DFT results

According to r2SCAN with semicore states, an O atom (bonded to 1 In and 3 Ga at 1.92 to 2.19 Å) in non-crystalline InGaZnO4 formed by cooling at 270 kelvin per picosecond (pristine, quenched model 4) (remark: such values missed their lab check; a learned potential made the glass) has a ¹⁷O C_Q of -1.38 MHz.